Task: estimate the GGA-PBEsol result for the (010) surface of Ti2HfCN2 [Imm2] (8.7 Å film).
Answer: density of states within about 0.2 eV of the Fermi level 0.301 states/eV per atom

Task: estimate the rVV10 result for berndtite (SnS$_{2}$) [P$\bar{3}$m1, no. 164].
Answer: formation energy -0.50 eV per atom
As measured, SnS2 (P-3m1) has a formation enthalpy of -153.5 kJ/mol (298 K).

Q: What does GGA-PBEsol give for Ti$_{2}$Nb$_{2}$CN$_{3}$ [I4/mmm, no. 139]?
A: The formation energy is -1.38 eV per atom.

Q: What does HSE03 give for the (11$\bar{2}$0) facet of PbSnSe$_{2}$ (lead tin selenide) [R$\bar{3}$m, no. 166] (slab thickness = 8.7 Å)?
A: The calculated smallest direct gap is 1.337 eV.

Q: What does DFT-LDA give for a two-dimensional structure of GeS$_{2}$ [P4$_{2}$/nmc, no. 137] (thickness of 2 layers)?
A: The cleavage energy is 0.27 J/m².

Task: estimate the WC result for a gold substitutional on palladium in intermetallic Ag$_{4}$PdCuSn$_{2}$ [Pm, no. 6] (1 out of 4).
Answer: density of states within about 0.4 eV of the Fermi level 0.292 states/eV per atom

Task: estimate the optB86b-vdW result for a two-dimensional structure of WSSe [R3m, no. 160] (thickness of 2 layers) (remark: doubtful).
Answer: ionization potential 5.80 eV

Q: What does GGA-PBE give for a neutral Ga vacancy in Ga3AlN4 [P-43m] (32-atom cell)?
A: The net spin moment of the cell is 3 μB and the largest spin moment on one atom is 0.452 μB.

Task: estimate the DFT-LDA result for a (001)-oriented slab of TiSi (titanium silicide) (roughly 10 Å in thickness, outermost Si sites occupied by C).
Answer: calculated band gap 0.00 eV

Task: estimate the DFT-LDA result for AlB$_{3}$P$_{4}$ [P$\bar{4}$3m, no. 215].
Answer: density 2.836 g/cm³, mean distance to the nearest neighbour 2.037 Å, lattice constant a 4.752 Å, mean distance from B to its 4 nearest neighbours 2.011 Å and mean distance from Al to its 4 nearest neighbours 2.213 Å

Q: What does GGA-PBE give for Li$_{4}$B$_{2}$O$_{5}$ [C2/c, no. 15]?
A: The density is 2.138 g/cm³, the mean distance to the nearest neighbour is 1.586 Å, the lattice constant a is 9.470 Å, the lattice constant b is 7.054 Å, the lattice constant c is 6.330 Å and the β of the conventional cell is 108.1 °.

Q: What does PBE+D3 give for a sheet of InGaSe2 [R3m] (1 layer) (remark: doubtful)?
A: The ionization potential is 5.86 eV.

Q: What does r2SCAN meta-GGA give for the (11$\bar{2}$0) facet of ZnSiN$_{2}$ [P3m1, no. 156] (slab thickness = 6.1 Å)?
A: The ionization potential is 5.48 eV.

Task: estimate the GGA-PBEsol result for a neutral tellurium vacancy defect in PtTe (platinum telluride) [R$\bar{3}$m, no. 166] (28 atoms per supercell).
Answer: density of states within about 0.4 eV of the Fermi level 0.484 states/eV per atom

Q: What does r2SCAN meta-GGA give for a hafnium substitutional on tin in Ba$_{2}$SnTiO$_{6}$ (barium tin titanium oxide) [Fm$\bar{3}$m, no. 225] (1 out of 4)?
A: The lattice constant a is 8.138 Å, the mean distance from the doped site to its 6 nearest neighbours is 2.082 Å and the change in volume per atom is 0.220 %.

Task: estimate the PET-OMat-S (machine-learned potential) result for ordered Ta$_{0.25}$Nb$_{0.75}$SiC$_{2}$ [I$\bar{4}$m2, no. 119].
Answer: shear modulus (Hill average) 44.06 GPa, Young's modulus (Hill average) 122.4 GPa, highest zone-centre vibration of the computed cell 705.5 cm⁻¹ and energy of mixing from NbSiC2 and TaSiC2 in the P-4m2 structure 0.653 meV/atom

Q: What does GGA-PBEsol give for a neutral silicon vacancy defect (site 3 of 4) in TiTaSi$_{4}$ (titanium tantalum silicide) [Amm2, no. 38] (30-atom host supercell, chemical potentials taken from the elemental phases)?
A: The formation energy is 0.46 eV.

Q: What does DFT-LDA give for Ta$_{2}$WVO$_{8}$ (tantalum tungsten vanadium oxide) [P2/m, no. 10]?
A: The mean distance from Ta to its 6 nearest neighbours is 2.011 Å.

Task: estimate the GGA-PBE result for a two-dimensional structure of ordered Al$_{0.5}$Ga$_{0.5}$Te$_{0.5}$Se$_{0.5}$ (remark: doubtful).
Answer: electron affinity 3.66 eV

Task: estimate the GGA-PBE result for the (11$\bar{2}$0) facet of CdHg$_{2}$S$_{3}$ (cadmium mercury sulfide) [P3m1, no. 156] (slab thickness = 8.5 Å).
Answer: ionization potential 5.74 eV

Q: What does GGA-PBEsol give for ordered Pt$_{3}$Si$_{1.5}$Ge$_{0.5}$ [C2/m, no. 12]?
A: The density is 14.50 g/cm³, the mean distance to the nearest neighbour is 2.487 Å, the lattice constant a is 12.08 Å, the lattice constant b is 3.349 Å, the lattice constant c is 7.515 Å and the β of the conventional cell is 90.61 °.

Task: estimate the GGA-PBE result for YTaO$_{4}$ (yttrium tantalum oxide) [C2/m, no. 12].
Answer: static dielectric constant 24.2

Task: estimate the PET-OMat-S+D3(BJ) (machine-learned potential) result for a two-dimensional structure of In$_{3}$Ga$_{3}$Se$_{4}$Te$_{2}$ [Cm, no. 8] (thickness of 2 layers).
Answer: cleavage energy 0.31 J/m²

Task: estimate the GGA-PBE result for the (100) facet of PbFCl-type BaHCl (slab thickness = 11.1 Å).
Answer: distance between the film's outermost nuclei 8.972 Å and shortest distance between two atoms 2.540 Å